PBEsol run on hexagonal CaGeO₃ with 4H stacking, cell relaxed at zero pressure (remark: not checked against measurements; the 4H hexagonal cell's phonons weren't tested) finished: energy relative to the perovskite phase = 243.2 meV per formula unit
HSE06 on r2SCAN+rVV10 geometries run on hexagonal DyAlO₃ with 4H stacking, cell relaxed at zero pressure (remark: not checked against measurements; the 4H hexagonal cell's phonons weren't tested) finished: energy relative to the perovskite phase = 527.0 meV per formula unit